Zr3ZnAl2 (#123) was studied in r²SCAN+rVV10+SOC, where its theoretical E_gap equals 0.00 eV.